Computed values

Q: What does r2SCAN with HSE06 band edges give for an interstitial copper atom in argutite (GeO2) (remark: a lower state may be missing)?
A: The highest stable charge is 3 e and the lowest stable charge is 0.00 e.